Formula  Space group  Case  Theory  Remark  Formation energy [eV]
SrAgVO₄  #11  neutral vacant Sr site, 28-atom supercell, elemental reference states  HSE06  doubtful: it includes the strain energy of another functional's geometry  8.90
Co₂Al₅  #194  neutral Al-on-Co antisite (6-fold site), 28-atom host supercell, Co-rich regime  MACE-MPA-0 (machine-learned potential)  -  3.96
TiNb₂Ru₄Al  #166  neutral Ti-on-Nb antisite, 32-atom supercell, elemental reference states  MS0  doubtful: it includes the strain energy of another functional's geometry  -1.31
Ca₂Zn₃Ga₄Al  #115  neutral Ca self-interstitial, 30-atom supercell, elemental reference states  PBEsol  -  2.38